First-principles data

formula, symmetry, case, method, remark, result, observed
SnZnO2, #99, -, HSE06@PBE, -, calculated lowest direct band-gap energy E_dir 2.429 eV, -
NbHfS4, -, "sheet, -2% biaxial strain in its plane", LDA, -, work function 5.59 eV, -
SnCdSeTe, #160, on the lattice of PbSnSeTe, WC, -, calculated energy gap 0.00 eV, -
Pd2Ti2GeSi, #31, -, LDA, "doubtful: the average over energy may be far from the value at the Fermi level itself, and can even change the other way", electronic density of states near the Fermi level (within about 0.4 eV) 0.507 states/eV per atom, -
Ta2LiKO6, #146, -, SevenNet-l3i5+D3(BJ) (machine-learned potential), -, C11 166.8 GPa; C12 19.48 GPa; C13 42.60 GPa; C33 205.9 GPa; C44 -16.13 GPa, -
pyrochlore indium germanate, -, +2% biaxial strain in the (001) plane, PET-OMat-S (machine-learned potential), -, strain energy per atom 10.40 meV atom⁻¹; mean in-plane stress (negative in compression) 7.339 GPa, -
TiHfSr2O6, #25, +3% biaxial strain in the (010) plane, r2SCAN, doubtful, harmonic mean of the directional hole effective masses 1.424 m0; strain energy per atom 20.30 meV atom⁻¹, -
rutile zinc fluoride, #136, +3% uniaxial strain along [001], PBE, without LO-TO splitting, maximum zone-center phonon frequency (no LO-TO splitting) 485 cm^-1, "unstrained ZnF2 (rutile, P42/mnm): highest zone-centre phonon 522 cm⁻¹ (single crystal, B2g mode)"
CuAl2, #164, +0.5% uniaxial strain along [1-100], revPBE, -, electronic density of states near the Fermi level (within about 0.2 eV) 0.249 states/eV per atom; Fermi-surface average of v_F 10.37 10⁵ m/s; strain energy per atom 0.135 meV atom⁻¹; uniaxial stress (tension positive) 0.557 GPa, -
AlGaInSb3, #44, -1% uniaxial strain along [001], PET-MAD-S 1.6 (machine-learned potential), -, strain energy per atom 0.427 meV atom⁻¹; uniaxial stress (tension positive) -0.434 GPa, -
silver metaborate, #14, -, PBEsol, -, "mass per unit volume 5.526 g cm⁻³; ⟨d_NN⟩ 1.592 Å; unit cell dimension a 6.421 Å; b-axis lattice constant 4.465 Å; lattice constant c 6.324 Å; ∠(a, c) of the conventional cell 92.46 °", -
Mg3Si2GeSb6, P31m, -, r2SCAN, -, mass per unit volume 4.132 g cm⁻³; ⟨d_NN⟩ 2.625 Å; unit cell dimension a 7.638 Å; lattice constant c 7.417 Å; mean first-shell distance at the Sb site 2.737 Å, -